## freestanding ZrO<sub>2</sub> membrane with (101) faces and 6 cation layers, derived from the tetragonal P42/nmc polymorph, indexed on a 3.6 × 3.6 × 5.2 Å cell, bare, doped with 2 Sm for Zr and 1 O vacancy per 45 Å² cell, dopants in the middle layers
r2SCAN+rVV10 results
remark: not checked against measurements; the doped film is only metastable
solution energy of Sm taking up bixbyite Sm<sub>2</sub>O<sub>3</sub> and giving off monoclinic ZrO<sub>2</sub>: -0.134 eV per Sm
absolute difference in vacuum-level step between the doped and undoped films: 0.06 eV